Simulation summary

Calculations on InGa$_{3}$Sb$_{2}$As$_{2}$ (#156) with r2SCAN yield a ΔE$_{f}$ of -0.25 eV atom⁻¹.

Calculations on Cs2IrCl2Br4 (I4/mmm) with SevenNet-0 (machine-learned potential) yield a G$_{Hill}$ of 2.95 GPa, an aggregate Young's modulus Y (VRH) of 8.06 GPa, an elastic tensor component C$_{11}$ of 14.80 GPa, an elastic tensor component C$_{12}$ of 6.51 GPa, an elastic tensor component C$_{13}$ of 8.19 GPa and an elastic tensor component C$_{33}$ of 13.30 GPa.

Calculations on Cs$_{3}$PSeS$_{2}$ (#8) (33% unlike-species pairs, Cm ordering) with vdW-DF3-opt1 yield a calculated bandgap of 2.09 eV.

Calculations on Mg$_{5}$Zr$_{4}$ (#139) with HSE06 yield an elastic tensor component C$_{33}$ of 82.33 GPa, an elastic tensor component C$_{44}$ of 63.35 GPa, a Poisson's ratio (Voigt–Reuss–Hill average) of 0.249, a longitudinal acoustic velocity (polycrystalline average) of 5.287 km/s, a shear sound speed (polycrystalline) of 3.057 km/s and a Debye temperature from elastic constants of 356.5 K.